Computed values

Ga3Al3As5Sb [Cm], -1% biaxial strain in the (001) plane / PBE+D3(BJ) / electron effective mass: 0.07 m0
triclinic TiZnLi2H8 [P-1] / PBEsol (remark: doubtful) / electron effective mass: 1.44 m0
orthorhombic AlInCdO4 [Imma], +2.4% biaxial strain in (001), no Poisson relaxation / PBE / electron effective mass: 0.19 m0
hexagonal SiO2 [P6_322], (0001)-plane biaxial strain: +2.4% / PBE / electron effective mass: 0.57 m0 [measured: SiO2 (amorphous): electron mass = 0.5 m_e (film, tunnelling effective mass, thermally grown thin oxide, Fowler-Nordheim tunnelling)]
rhombohedral RbGeI3, +3% biaxial strain in (10-10), no Poisson relaxation / rSCAN (remark: doubtful: the k-mesh, or the interpolation on it, may be too coarse) / electron effective mass: 0.35 m0
tetragonal AlIn2P2As [I-4m2] / PBE / electron effective mass: 0.08 m0
orthorhombic VTa3O10 [Amm2], (001)-plane biaxial strain: +1.6% / r²SCAN (remark: doubtful) / electron effective mass: 1.47 m0
monoclinic InSc2YN4 [P2/m] / AM05 / electron effective mass: 0.26 m0
Mg4CdS5 [R3m] / PBE / electron effective mass: 0.25 m0
tetragonal ZrHfSiGeO8 [I-4m2], (001)-plane biaxial strain: +2.4% / r²SCAN / electron effective mass: 2.30 m0
Ca2TiZrO6 [P4/mmm] / r²SCAN / electron effective mass: 0.64 m0
rosiaite-type NiSb2O6 [P-31m] / PBEsol / electron effective mass: 0.26 m0